Calculated properties

P2ScY2Zr in Immm, no. 71, -0.8% equibiaxial strain in (001)
functional: PET-OMAD-S (machine-learned potential)
strain energy per atom: 1.362 meV atom⁻¹
mean in-plane stress (negative in compression): -1.379 GPa

AlF9Sc2 in P-3m1, no. 164, -2.4% biaxial strain in (0001), no Poisson relaxation
functional: r2SCAN
strain energy per atom: 13.00 meV atom⁻¹
mean in-plane stress (negative in compression): -6.222 GPa

zinc-blende ZnS in F-43m, +2% biaxial strain in the (110) plane, other dimensions held
functional: LDA+U
strain energy per atom: 8.161 meV atom⁻¹
mean in-plane stress (negative in compression): 3.827 GPa

wurtzite GaN in P63mc, no. 186, +1% equibiaxial strain in (11-20)
functional: GFN1-xTB (tight binding)
strain energy per atom: 1.592 meV atom⁻¹
mean in-plane stress (negative in compression): 1.941 GPa

stannite Ag2S4SnZn, +1.5% equibiaxial strain in (001)
functional: WC
strain energy per atom: 1.620 meV atom⁻¹
mean in-plane stress (negative in compression): 0.755 GPa

Ag2In2S3Se in C2, no. 5, +1.5% equibiaxial strain in (001)
functional: SevenNet-l3i5 (machine-learned potential)
strain energy per atom: 2.240 meV atom⁻¹
mean in-plane stress (negative in compression): 0.909 GPa

Zn4SSeTe2 in Cm, +3% uniaxial strain along [010]
functional: PET-OMat-S (machine-learned potential)
strain energy per atom: 4.354 meV atom⁻¹
σ (uniaxial, tension positive): 1.812 GPa

GeSi3Sn2 in P3m1, no. 156, -0.75% equibiaxial strain in (0001)
functional: MACE-MPA-0 (machine-learned potential)
strain energy per atom: 1.062 meV atom⁻¹
mean in-plane stress (negative in compression): -0.892 GPa

Au3NbTe4 in P-43m, no. 215, -3% biaxial strain in (110), no Poisson relaxation
functional: PET-MAD-S 1.6+D3(BJ) (machine-learned potential)
strain energy per atom: 15.68 meV atom⁻¹
mean in-plane stress (negative in compression): -3.109 GPa

AuLaO2 in R-3m, no. 166, +1% equibiaxial strain in (0001)
functional: MACE-MPA-0 (machine-learned potential)
strain energy per atom: 1.696 meV atom⁻¹
mean in-plane stress (negative in compression): 1.372 GPa

GaNaO2 in R-3m, no. 166, +1% equibiaxial strain in (0001)
functional: PBEsol
strain energy per atom: 2.029 meV atom⁻¹
mean in-plane stress (negative in compression): 3.371 GPa

ordered Ge0.125Si0.875 in P-43m, no. 215, -1.2% axial strain in the [111] direction
functional: GFN1-xTB (tight binding)
strain energy per atom: 1.375 meV atom⁻¹
σ (uniaxial, tension positive): -1.648 GPa

Cu2GeMgTe4 in I-42m, no. 121, +3% equibiaxial strain in (001)
functional: PBEsol+D3(BJ)
strain energy per atom: 8.102 meV atom⁻¹
mean in-plane stress (negative in compression): 1.565 GPa

La2GeMoO8 in I-4, +1.6% biaxial strain in the (001) plane
functional: r2SCAN
strain energy per atom: 4.871 meV atom⁻¹
mean in-plane stress (negative in compression): 3.499 GPa

kesterite-type Cu2Se4SnZn, uniaxially strained by -3% along [001], zero transverse strain
functional: r2SCAN+D3(BJ)
strain energy per atom: 5.878 meV atom⁻¹
σ (uniaxial, tension positive): -2.805 GPa

ordered In0.8Ga0.2Sb in Imm2, no. 44, -2.4% equibiaxial strain in (001)
functional: r2SCAN
strain energy per atom: 8.463 meV atom⁻¹
mean in-plane stress (negative in compression): -1.728 GPa

AgIn3Sb2Te2 in P-4m2, no. 115, +3% biaxial strain in (001), no Poisson relaxation
functional: optB88-vdW
strain energy per atom: 15.01 meV atom⁻¹
mean in-plane stress (negative in compression): 2.047 GPa

PdPt2Sb2 in R-3m, +2% uniaxial strain along [1-100], other dimensions held
functional: PET-OMat-S (machine-learned potential)
strain energy per atom: 3.502 meV atom⁻¹
σ (uniaxial, tension positive): 2.663 GPa

Tl2ZrCl4IBr in Cm, +4.5% biaxial strain in the (001) plane, other dimensions held
functional: r2SCAN
strain energy per atom: 11.14 meV atom⁻¹
mean in-plane stress (negative in compression): 1.038 GPa

cinnabar HgTe, +2% biaxial strain in (11-20), no Poisson relaxation
functional: r2SCAN
strain energy per atom: 2.735 meV atom⁻¹
mean in-plane stress (negative in compression): 0.631 GPa

Al2InN4Sc in P2/m, no. 10, +2% biaxial strain in (001), no Poisson relaxation
functional: r2SCAN
strain energy per atom: 13.76 meV atom⁻¹
mean in-plane stress (negative in compression): 10.79 GPa

Cd4HgS4Te in Imm2, no. 44, +1% equibiaxial strain in (001)
functional: LDA
strain energy per atom: 0.780 meV atom⁻¹
mean in-plane stress (negative in compression): 0.476 GPa

rhombohedral Bi2Se3, uniaxially strained by +2.4% along [11-20], zero transverse strain
functional: LDA
strain energy per atom: 4.559 meV atom⁻¹
σ (uniaxial, tension positive): 2.184 GPa

Ba2La4O7S in R3m, no. 160, +1.5% equibiaxial strain in (0001)
functional: r2SCAN+SOC
strain energy per atom: 4.456 meV atom⁻¹
mean in-plane stress (negative in compression): 2.165 GPa

infinite-layer LaNiO2, -3% biaxial strain in (100), no Poisson relaxation
functional: SevenNet-0 (machine-learned potential)
strain energy per atom: 22.25 meV atom⁻¹
mean in-plane stress (negative in compression): -9.192 GPa

CdHg2Se5Zn2 in R3m, no. 160, +2.4% equibiaxial strain in (0001)
functional: r2SCAN+D4
strain energy per atom: 8.335 meV atom⁻¹
mean in-plane stress (negative in compression): 2.081 GPa

CoCu5 in P4/mmm, +2.25% uniaxial strain along [001]
functional: MEAM (force field)
strain energy per atom: 1.676 meV atom⁻¹
σ (uniaxial, tension positive): 2.065 GPa

Ir2MgSn2 in P-3m1, no. 164, -0.75% equibiaxial strain in (11-20)
functional: PET-OMat-S (machine-learned potential)
strain energy per atom: 1.535 meV atom⁻¹
mean in-plane stress (negative in compression): -1.682 GPa

GaPt2SbZr2 in I-42d, no. 122, +1.6% axial strain in the [110] direction
functional: PBEsol
strain energy per atom: 2.800 meV atom⁻¹
σ (uniaxial, tension positive): 2.775 GPa

Al2GaN3 in P3m1, no. 156, -1% axial strain in the [0001] direction
functional: PBEsol
strain energy per atom: 1.436 meV atom⁻¹
σ (uniaxial, tension positive): -3.957 GPa

cubic antiperovskite Ca3GeO, +1.5% axial strain in the [001] direction
functional: BEEF-vdW
strain energy per atom: 1.450 meV atom⁻¹
σ (uniaxial, tension positive): 1.473 GPa

InN6ScW2 in Pm, no. 6, -2% equibiaxial strain in (100)
functional: vdW-DF3-opt2
strain energy per atom: 7.536 meV atom⁻¹
mean in-plane stress (negative in compression): -4.027 GPa